Simulation summary

amorphous SiO2 film surface with an areal OH density of 4.1/nm², reaction O-[C2H6ClSi]* + Hf(NMe2)4 → O-Hf(NMe2)3* + [C2H6ClSi]NMe2 (Hf(NMe2)4 = tetrakis(dimethylamido)hafnium) at a full inhibitor layer of dichlorodimethylsilane (bound by SiMe2Cl2 + H* → SiC2H6Cl* + HCl; 2.8 per nm²), 1.45 nm² periodic slab, gas held at 10 Pa by transition-state theory on optB88-vdW//r2SCAN+rVV10 (remark: not checked against measurements; an unconfirmed saddle; one patch of a glass that a learned potential made; the slab has a lower form; with estimated vibrations) -> base-10 logarithm of the per-site net rate in s⁻¹ at 150 °C, assuming no competing reactions -27.1, base-10 logarithm of the per-site net rate in s⁻¹ at 250 °C, assuming no competing reactions -23.0, base-10 logarithm of the per-site net rate in s⁻¹ at 350 °C, assuming no competing reactions -20.1
Ru (0001), bare, reaction [C5H14NSi]* + SiH2(NEt2)2 → NEt2* + [C5H14NSi]SiH2(NEt2)* (SiH2(NEt2)2 = bis(diethylamino)silane) at a full inhibitor layer of (dimethylamino)trimethylsilane (bound by SiMe3(NMe2) → SiC5H14N* + ½ H2; 1.9 per nm²), 1.57 nm² periodic slab, gas held at 10 Pa by transition-state theory on optB88-vdW//r2SCAN+rVV10 (remark: not checked against measurements; from a constrained structure, not a true saddle; the final products' energy is unknown; with estimated vibrations) -> base-10 logarithm of the per-site net rate in s⁻¹ at 150 °C, assuming no competing reactions -35.1, base-10 logarithm of the per-site net rate in s⁻¹ at 250 °C, assuming no competing reactions -29.1, base-10 logarithm of the per-site net rate in s⁻¹ at 350 °C, assuming no competing reactions -24.9
amorphous Si3N4 with surface densities of 4.3 NH2 and 4.3 NH per nm², reaction [CHO2]* + Hf(NMe2)4 → NMe2* + [CHO2]Hf(NMe2)3 (Hf(NMe2)4 = tetrakis(dimethylamido)hafnium) at a full inhibitor layer of HCOOH (bound by HCOOH + NH2* → CHO2* + NH3; 4.3 per nm²), less one molecule per cell,, 1.16 nm² periodic slab, gas held at 10 Pa by transition-state theory on ωB97M-V//r2SCAN+rVV10 (remark: not checked against measurements; an unconfirmed saddle; its edge-sharing tetrahedra may be unusually reactive; one patch of a glass that a learned potential made; the slab has a lower form; with estimated vibrations) -> base-10 logarithm of the per-site net rate in s⁻¹ at 150 °C, assuming no competing reactions -2.5, base-10 logarithm of the per-site net rate in s⁻¹ at 250 °C, assuming no competing reactions -3.2, base-10 logarithm of the per-site net rate in s⁻¹ at 350 °C, assuming no competing reactions -3.6
bare W(110), reaction [S]* + Ru(tmm)(CO)3 → [S]Ru(tmm)(CO)2* + CO (Ru(tmm)(CO)3 = tricarbonyl(trimethylenemethane)ruthenium) at a full inhibitor layer of butanethiol (bound by BuSH → C4H9* + S* + ½ H2; 2.7 per nm²), 1.48 nm² cell, gas at 10 Pa by transition-state theory on rev-vdW-DF2//r2SCAN+rVV10 (remark: not checked against measurements; from a constrained structure, not a true saddle; with estimated vibrations) -> base-10 logarithm of the per-site net rate in s⁻¹ at 150 °C, assuming no competing reactions -10.2, base-10 logarithm of the per-site net rate in s⁻¹ at 250 °C, assuming no competing reactions -8.7, base-10 logarithm of the per-site net rate in s⁻¹ at 350 °C, assuming no competing reactions -7.8